DFT (PBEsol) run on BeHg3Te2S2 in Cmm2 (remark: doubtful: the cell and its end members may not have kept one structure) finished: alloy formation enthalpy from the P-43m parent compounds BeHg3Te4 and BeHg3S4 = 30.57 meV/atom
DFT (r2SCAN) run on Ni3Cu4 in I4/mmm, neutral antisite nickel on the copper sublattice (NiCu) (site 1 of 2), 35 atoms per supercell finished: average outward movement of the atoms coordinating the defect site = -0.012 Å, largest displacement of a host atom = 0.016 Å
DFT (PBEsol) run on CsInVCl6 in P312 (remark: not the ground state) finished: C44 = 6.48 GPa, highest spin magnetic moment among all atomic sites = 2.387 μ_B, VRH Poisson's ratio = 0.317, speed of sound (longitudinal, polycrystalline) = 3.083 km s⁻¹, transverse acoustic velocity v_T in polycrystalline form = 1.596 km s⁻¹, elastic Debye temperature θ_D = 168.8 K
DFT (r2SCAN) run on CsAgS3 in C2/c, bromine at the sulfur position (BrS) (6-fold site), 1 out of 24 finished: mean dopant–neighbour distance over the 2 closest atoms = 2.515 Å, volumetric strain based on volume per atom = 2.899 %
DFT-LDA run on BaCuGa3 in I4mm, neutral vacant copper site (VCu), 25-atom cell, chemical potentials of the pure elements (remark: doubtful: it includes the strain energy of another functional's geometry) finished: formation energy = 0.7 eV
DFT (PBEsol) run on Sr12SiGe3O4 in Pm finished: V/N = 25 Å³ per atom
DFT (r2SCAN) run on Zr13Re2Te12 in I4, middle impurity pair finished: DOS near E_F (about ±0.4 eV) = 0.528 states/eV per atom, E(pair) − E(isolated defects) = -0.105 eV
DFT (r2SCAN) run on K2ScTlCl6 in No. 146, Rb on the K site (site 1 of 2), 1 in 8 finished: calculated maximum gap around the Fermi energy = 3.840 eV, calculated HOMO-LUMO energy gap ΔE_HL = 3.840 eV
PET-MAD-S 1.6 (machine-learned potential) run on rock-salt SnTe in Fm-3m, I substituting for Te, 1 in 16 finished: substitution energy = 0.0 eV
optB88-vdW run on Mg2LaAg in F-43m, neutral antisite magnesium on the lanthanum sublattice (MgLa), 64-atom cell, chemical potentials of the pure elements (remark: doubtful: it includes the strain energy of another functional's geometry) finished: formation energy = 1.2 eV
AM05 run on Mg4Ag2Cu in R-3m, tin at the magnesium position (SnMg) (11-fold site), 1 out of 16 (remark: doubtful: it includes the strain energy of another functional's geometry) finished: substitution energy = -0.3 eV
DFT (r2SCAN) run on Ta4AlC3 in P63/mmc, Na substituting for Ta (3-fold site), 3.12% Na finished: lattice parameter along the a axis = 3.126 Å, lattice parameter c = 24.25 Å, mean dopant–neighbour distance over the 3 closest atoms = 2.342 Å, volumetric strain based on volume per atom = 0.520 %
HSEsol run on uranium arsenide in Pm-3m, (110) surface, t_film = 9.8 Å (remark: doubtful: it includes the strain energy of another functional's geometry) finished: specific surface energy = 1.0 J/m²
hybrid DFT (HSE06) run on LaNiAgSi2 in P4/nmm, neutral vacant silver site (VAg), 30-atom cell, chemical potentials of the pure elements (remark: doubtful: it includes the strain energy of another functional's geometry) finished: formation energy = 1.7 eV
DFT (PBEsol) run on ScHfCu, (100) slab, thickness ≈ 8 Å, Ni substituted for the outermost Cu finished: work function = 3.6 eV
DFT (PBEsol) run on MgCu2V2O8 in C2/m, niobium at the vanadium position (Nb_V), 1 out of 4 (remark: not the ground state) finished: substitution energy = -0.8 eV
HISS run on Pa3P4 in I-43d finished: DOS near E_F (about ±0.4 eV) = 0.704 states/eV per atom
DFT (r2SCAN) run on ilmenite nickel(II) titanate, vanadium at the titanium position, 1 out of 8 (remark: not the ground state; doubtful: the run may have ended in a false, metastable or unconverged electronic or spin state) finished: net spin magnetic moment per cell = 15 μ_B
DFT (r2SCAN) run on Hg3Zn3S4Se2 in Pmm2, Te substituting for S (site 1 of 4), 1 in 8 finished: lattice parameter along the a axis = 4.065 Å, unit-cell parameter b = 4.081 Å, lattice parameter c = 17.63 Å, mean dopant–neighbour distance over the 4 closest atoms = 2.607 Å, volumetric strain based on volume per atom = 3.162 %
hybrid DFT (HSE06) run on BaIn2Te4 in P4/nbm, (101) surface, t_film = 10.9 Å finished: calculated E_g (direct) = 1.857 eV
DFT (PBEsol) run on SrTlO2Br in P2_1/m, (010) surface, t_film = 8.7 Å finished: ionization potential (IP) = 5.5 eV
DFT (r2SCAN) run on PdAu2Sn6, (100) slab, thickness: approx. 10 Å, indexing: ordered cell, substitution: In for outermost Sn finished: work function = 4.3 eV
PET-OMat-S (machine-learned potential) run on Ta7Mo in R-3m finished: V/N = 18 Å³ per atom
hybrid DFT (HSE06) run on Li2ZnSi in P6_3/mmc, (0001) surface, t_film = 12.2 Å (remark: doubtful: it includes the strain energy of another functional's geometry) finished: specific surface energy = 0.4 J/m²
DFT-LDA run on VMo2O8 in P-3m1 finished: DOS near E_F (about ±0.4 eV) = 0.313 states/eV per atom, spin polarization around the Fermi energy = 51.87 %, highest spin magnetic moment among all atomic sites = 0.647 μ_B
DFT (PBEsol) run on Ti2TaVN2 in P4mm finished: V/N = 12 Å³ per atom
DFT (PBEsol) run on Cd5S2Se2Te in Cm finished: V/N = 28 Å³ per atom
r2SCAN+D3(BJ)+SOC run on HfV6Ge6 in P6/mmm, Mo substituting for V, 1 in 18 finished: calculated HOMO-LUMO energy gap ΔE_HL = 0.000 eV
optB88-vdW run on β1-trinickel silicide, iridium at the silicon position (IrSi), 1 out of 8 finished: DOS near E_F (about ±0.4 eV) = 0.890 states/eV per atom
DFT (PBEsol) run on Ti12AgIn3 in P4/mmm, neutral vacant titanium site (VTi) (site 1 of 5), 32 atoms per supercell finished: DOS near E_F (about ±0.4 eV) = 1.325 states/eV per atom
DFT-LDA run on Ca3NiGa3 in P-1, palladium at the nickel position (PdNi), 1 out of 4 (remark: doubtful: it includes the strain energy of another functional's geometry) finished: substitution energy = -0.9 eV
r2SCAN+rVV10 run on Y2O2BrI in P4mm, tellurium at the bromine position (TeBr), 1 out of 4 finished: substitution energy = 3.0 eV